DFT results

Ba2LaYSe4 (space group P2/m) was studied in r²SCAN+rVV10, where its plasma frequency equals 3.85 eV, its rms Fermi velocity equals 6.48 ×10⁵ m/s, its resistivity times mean free path equals 22.4 ×10⁻¹⁶ Ω m², its lowest plasma frequency equals 3.76 eV, its highest plasma frequency equals 4.00 eV and its resistivity times mean free path along best axis equals 21.0 ×10⁻¹⁶ Ω m².

the manganese plutonium oxide Mn2PuO6 (space group Pnnm) was studied in r²SCAN+U shifted to the HSE06 gap, where its refractive index at long wavelengths equals 2.77, its electronic permittivity equals 7.68, its refractive index at 589 nm equals 2.79, its birefringence at long wavelengths equals 0.501, its birefringence at 589 nm equals 1.027 and its onset of direct absorption at 1 per μm equals 1.27 eV.

Within r2SCAN, the manganese gallium germanide Mn4GaGe3 (space group R3) is found to have a plasma frequency of 2.03 eV, a rms Fermi velocity of 2.04 ×10⁵ m/s, a resistivity times mean free path of 26.1 ×10⁻¹⁶ Ω m², a lowest plasma frequency of 1.95 eV, a highest plasma frequency of 2.07 eV and a resistivity times mean free path along best axis of 25.6 ×10⁻¹⁶ Ω m².

Within r2SCAN, YbGa4Ge2 (space group I4cm) is found to have a volume of 20 Å³/atom.